Calculated properties

[PET-OMat-S (machine-learned potential)] rhombohedral manganese monosulfide (MnS) in R-3m, rhombohedral, (0001) biaxial strain, ε = -2.25%: frequency of the highest optical mode at Γ in the computed cell = 282.0 cm⁻¹
[SCAN] tetragonal GaAlO3 in I4/mcm, tetragonal: mh* (harmonic average over directions) = 1.459 m0
[DFT (PBE)] Hf2ZrSnO8 in Cmmm, at 1.5 GPa: conduction-band effective mass = 0.60 m0
[DFT (PBE)] orthorhombic HfNb3O8 in Immm, orthorhombic, (001) in-plane biaxial strain of -3%, no out-of-plane cell relaxation: density of electronic states g(E) within roughly 0.4 eV on either side of the Fermi level = 0.469 states/eV per atom, energy relative to the unstrained structure = 42.70 meV per atom, average of the two in-plane principal stresses (tension taken as positive) = -20.09 GPa
[PET-OMat-S (machine-learned potential)] tetragonal SnTiS4 in P-4m2, tetragonal: elastic constant C11 = 27.98 GPa, elastic constant C12 = 154.9 GPa, elastic constant C13 = 38.99 GPa, elastic constant C33 = 38.32 GPa, elastic constant C44 = -110.6 GPa
[DFT (PBE)] tetragonal hafnium zirconate (HfZrO4) in P-4m2, tetragonal, (001) biaxial strain, ε = +1%: lowest zone-center optical phonon frequency (negative if imaginary) = 33.99 cm⁻¹
[DFT (PBE)] MnFeNi2P2 in Pmn21, +2% uniaxial strain along [100]: volume per atom = 11.2 Å³ per atom
[DFT-LDA] monoclinic ZrPbSi2Ge4 in Pm, monoclinic (remark: doubtful: it includes the strain energy of another functional's geometry): formation enthalpy = 0.06 eV atom⁻¹
[DFT (r2SCAN)] orthorhombic SrCrFeO4 in Cmc21, orthorhombic: magnetic moment = 0.00 μ_B/atom
[DFT (PBEsol)] zirconium pentatelluride (ZrTe5), sheet, biaxial strain ε∥ = +0.8% (remark: doubtful): electron work function = 4.44 eV
[DFT (PBEsol)] tetragonal lithium indate, (001) biaxial strain, ε = +1.2%: static k value = 23.6
[DFT (PBEsol)] InNbO4 in I-4m2, at 15 GPa: enthalpy relative to the Cmmm phase = 160.1 meV per atom